First-principles data

Calculations on orthorhombic AsGaNi2 in #31 (nonmagnetic calculation) with DFT-r2SCAN yield a mass density of 8.13 g/cm3, an energy of cohesion of 4.08 eV/atom and a density of states at the Fermi level of 0.322 per eV per atom.